Calculated properties

HSE06@PBE gives orthorhombic GaB2P3 [Cmc2_1] a calculated energy band gap of 0.94 eV.
optB88-vdW predicts that orthorhombic Ga4P2AsSb [Amm2] has a calculated energy band gap of 0.00 eV.
PBE gives monoclinic In2Au3Sn2 [C2/m] a volume per atom of 24.3 Å^3/atom.
PBE predicts that orthorhombic TaHf2C3 [Immm] has a ΔEf of -0.91 eV/atom.